Q: What does r2SCAN ΔSCF on r2SCAN+rVV10 geometries give for a surface Hf atom (bonded to 6 O, and to Si of the adsorbate; 1.5 Å below the adsorbate-free surface's top heavy atom) beside intact adsorbed SiH2 on surface-hydroxylated m-HfO2(-111) (2.3 OH_t and 2.3 OH_br per nm²) (at a coverage of 0.76/nm²) (remark: its lab check passed, but had no case like this; less sure for a transition metal in a compound)?
A: The Hf 4f7/2 CLS relative to the substrate component is -0.40 eV, the initial-state part of BE(Hf 4f7/2) − BE(substrate Hf 4f7/2) is -0.33 eV and the final-state contribution to the Hf 4f7/2 core-level shift relative to the substrate peak is -0.07 eV.